Crystal, Symmetry, System, Method, Remark, Result
amorphous MoO3 with 4.1 OH/nm² (model of the native oxide on Mo), -, "reaction O-H* + Hf(MeCp)2Me(OMe) → O-Hf(MeCp)2(OMe)* + CH4 (Hf(MeCp)2Me(OMe) = methoxo(methyl)bis(methylcyclopentadienyl)hafnium), lateral cell area: 1.46 nm²", HSE06-D3(BJ)//r²SCAN+rVV10, "r2SCAN+rVV10 missed its lab check on barriers; from a constrained structure, not a true saddle; one patch of a glass that a learned potential made", transition-state energy (relative to the separated reactants) 0.06 eV
aqueous half-reaction [RuO4]⁻ + H2O + H⁺ + e⁻ ⇌ [RuO3(OH)(H2O)]⁻, -, -, ωB97M-V/SMD//B3LYP-D4 with no outer waters, this method missed its lab check; the method's mean absolute error on like measurements is 0.49 V, standard reduction potential vs SHE 1.25 V
underdense amorphous InGaZnO4 of density 5.53 g/cm³, -, "O atom (bonded to 3 Ga; 3.29 Å from the defect) at an O vacancy holding one H (charge +1; as H on metal; the missing O was bonded to 1 Ga and 2 Zn; nearest metals Zn at 2.1 Å, Ga at 2.2 Å, Zn at 2.5 Å, Zn at 3.3 Å and Ga at 3.8 Å)", DFT (r2SCAN), such values missed their lab check; a learned potential made the glass; includes a lasting rearrangement of the glass, quadrupole coupling C_Q of ¹⁷O 4.31 MHz; field-gradient asymmetry η 0.71
wet-etch step in which NH3 in water breaks the Zr-O bond of the ZrO2 cluster model Zr(OH)3-OZr(OH)3, -, "pathway with the entering group first bound to the metal, at 1 M etchant with 3 more explicit waters", ωB97M-V/C-PCM//B3LYP-D4, "this method missed its lab check; the metal has fewer neighbors than in many solids, so may react far more easily than its film; the metal may hold too few waters; ωB97M-V's barriers on metals are below measured ones; forms with a further bridge, which can be much lower, were left out", "Gibbs energy barrier at 25 °C (largest rise from the reactants or any minimum reached first) 80.1 kJ/mol; log10 of the Eyring rate per bond in s⁻¹ (25 °C, 1 mol/L of etchant) -1.2"
amorphous Si3N4 surface with 4.3 NH2 and 4.3 NH groups per nm², -, "Cl atom (bonded to Si) of intact adsorbed SiH2Cl2, adsorbate coverage of 0.86 per nm²", PBEsol ΔSCF on r²SCAN+rVV10 geometries, "not checked against measurements; one small patch, and a learned potential made the glass; the surface is metastable, as it has a lower form", core-level Cl 2p3/2 binding-energy shift (relative to Cl bonded to Si in gaseous SiH2Cl2) -2.73 eV
bare Co(0001), -, "band of the antisymmetric deformation of CH3 bonded to C (2 modes per cell) at the reacting site after the step EtSH → SEt* + H* (EtSH dissociates at a bond to H), 0.8 nm² cell", rev-vdW-DF2, not checked against measurements; the product may have lower forms, "infrared intensity (per cell, field normal to the surface) 2.4 km/mol"
NH-covered N/Ti-terminated TiN(100), -, simulation cell of 1.07 nm² in the surface plane, rev-vdW-DF2, "the surface itself rearranges; may be far too high, as forms that rebuild the surface were set aside", work function (7.5 per nm²) 4.13 eV; mean Bader charge per adsorbate (7.5 per nm²) -0.70 e
hydroxylated alpha-Al2O3 (0001) surface with 15.3 bridging OH groups per square nanometre, -, "reaction O-H* + O-HfCl3* → (O)2HfCl2* + HCl (later ligand exchange; following O-H* + HfCl4 → O-HfCl3* + HCl; the grafted Hf is bonded to one O and two OH of the surface), 1.37 nm² slab cell", ωB97M-V//r²SCAN+rVV10, r2SCAN+rVV10 missed its lab check on barriers; a lower path may exist, "activation barrier 1.87 eV; reverse barrier (from an intermediate) 0.89 eV; overall barrier (largest rise from any state to a later one, desorption included) 2.20 eV"
"Si(111) with OH chemisorbed on all top-layer Si atoms, one per atom", -, "Cl atom (in ClMoO2; bonded to Mo) of the adsorbed product of the step O-H* + MoO2Cl2 → O-MoO2Cl* + HCl, adsorbate coverage of 0.87 per nm²", HSE06 ΔSCF on r²SCAN+rVV10 geometries, "not checked against measurements; an idealized termination; the product may have lower forms; less sure, as electrons probably drifted into a level that the hole pulls down", core-level Cl 2p3/2 binding-energy shift (relative to Cl bonded to Mo in gaseous MoO2Cl2) -2.30 eV
COOH adsorbed on CO-precovered Ru(0001) with 9.8 CO per nm², -, simulation cell of 1.02 nm² in the surface plane, RPBE//rev-vdW-DF2, the same calculation in rev-vdW-DF2 missed its lab check on clean surfaces, "formation energy (against H2O(g), CH4(g) and H2(g)) 2.64 eV; change in adsorption energy from the clean surface (positive if weaker) 0.76 eV"
Pt3Ge2, Cmcm, "r2SCAN structure, axes a < c < b", hybrid DFT (HSE06), -, ballistic conductance per area (across the (111) plane) 0.683 ×10¹⁵ S/m²
the reaction Mo(OH)Cl4* → MoOCl4* + H* on Mo(110), -, -, harmonic transition-state theory on RPBE//rev-vdW-DF2, further bonds break past the saddle, "log10 of the forward rate constant in s⁻¹ (200 °C) 6.3; log10 of the forward rate constant in s⁻¹ (300 °C) 7.5; log10 of the forward rate constant in s⁻¹ (400 °C) 8.5; log10 of the backward rate constant in s⁻¹ (300 °C, per site at unit coverages) -1.7"